Q: What does r2SCAN+rVV10 give for rhombohedral SrCN₂ (01-12) deposited on cubic BaSnO₃ (100)?
A: The work of separation W_sep is 1.58 J m⁻², the shortest distance across the interface is 2.18 Å and the potential step due to the interface dipole is -0.967 eV.

Task: estimate the r2SCAN+rVV10 result for rhombohedral SnSb₂Te₄ (0001) deposited on trigonal Ag₂BaS₂ (0001).
Answer: work of separation W_sep 0.534 J m⁻², shortest distance across the interface 2.84 Å and potential step due to the interface dipole -0.448 eV

Q: What does r2SCAN+rVV10 give for orthorhombic PdSi (111) deposited on cubic BP (110) (remark: this method failed a lab check: work of separation)?
A: The work of separation W_sep is 2.42 J m⁻².

Q: What does r2SCAN+rVV10 give for half-Heusler TmNiSb (110) deposited on cubic ZnSe (110)?
A: The work of separation W_sep is 1.04 J m⁻², the shortest distance across the interface is 2.30 Å and the potential step due to the interface dipole is -1.05 eV.

Q: What does r2SCAN+rVV10 give for Pa-3 PdSb2(100) on Fm-3m CrN(100) (remark: this method failed a lab check: work of separation)?
A: The work of separation W_sep is 0.951 J m⁻².

Q: What does r2SCAN+rVV10 give for monoclinic Y₂Si₂O₇ (110) deposited on InSe (0001) [P6₃/mmc]?
A: The work of separation W_sep is 0.370 J m⁻², the shortest distance across the interface is 2.98 Å and the potential step due to the interface dipole is 0.232 eV.

Task: estimate the r2SCAN+rVV10 result for cubic AgCl (100) deposited on tetragonal SnF₄ (001).
Answer: work of separation W_sep 0.357 J m⁻², shortest distance across the interface 2.42 Å and potential step due to the interface dipole -1.23 eV

Q: What does r2SCAN+rVV10 give for Pnma YF3(101) on Pnma BiF3(101)?
A: The work of separation W_sep is 1.48 J m⁻², the shortest distance across the interface is 2.24 Å and the potential step due to the interface dipole is -0.182 eV.